Simulation summary

reaction Sc(N(CH3)2)3* + H* → Sc(N(CH3)2)2* + HN(CH3)2* on Al/Sc-terminated Al3Sc(111) precovered with 10.3 H per nm², 2.03 nm² of surface per periodic cell by rev-vdW-DF2 (remark: the barrier may be too low, as DFT didn't follow the whole path; DFT didn't follow the whole path) -> Sc-N distance in the transition state (breaking bond) 2.13 Å, N-H distance in the transition state (forming bond) 1.55 Å, magnitude of the transition state's imaginary frequency (rigid slab) 1040 cm-1, net Bader charge on the adsorbate in the transition state -0.43 e, zero-point correction to the forward barrier -0.02 eV
amorphous In-Zn oxide (In:Zn = 1:2), H atom (neighbours Zn at 1.73 Å (which has 3 O), In at 1.82 Å (3 O); nearest O at 2.58 and 2.64 Å) at an O vacancy with two H 4.3 Å away (charge 0; as two H on metals; the missing O was bonded to 4 In; the metals nearest to the vacant site are In at 2.2 Å, In at 2.7 Å, In at 2.7 Å, In at 2.9 Å and Zn at 3.0 Å) by HSE06 on r2SCAN geometries (remark: such values missed their lab check, which had only other elements; a learned potential made the glass; includes a lasting rearrangement of the glass) -> quadrupole coupling C_Q of ²H 0.054 MHz, field-gradient asymmetry η 0.63
orthorhombic Hf0.5Zr0.5O2(100)/amorphous SiO2 stack, Si atom (bonded to 4 O at 1.61 to 1.74 Å and 1 H at 1.62 Å; bonded to the added H; 0.5 Å into the amorphous SiO2 from the interface) at interstitial H (charge -1; 0.4 Å into the amorphous SiO2 from the interface) in a stack by PBEsol ΔSCF on HSE06 geometries (remark: atoms' shifts narrowly missed their lab check; one small model of the interface; the alloy is an ordered stand-in; the frozen core made Si's shifts 12% too large in test molecules) -> initial-state part of the Si 2p shift (relative to the same atom without the defect) -0.43 eV, final-state (screening) part of the Si 2p shift (relative to the same atom without the defect) -0.23 eV
monoclinic ZrO2, complex of the oxygen vacancy and niobium substituting for zirconium (VO–NbZr), charge +2, spin 1/2, on the O site with 3 Zr at a mean 2.09 Å, about C1 symmetry, nucleus: O with 1 Nb at 1.93 Å and 2 Zr at 2.18 to 2.24 Å, 1.93 Å from the atom with the most spin by r2SCAN on HSE06 geometries (remark: the sign means little, as η is near 1) -> quadrupole coupling eQVzz/h of ¹⁷O 1.66 MHz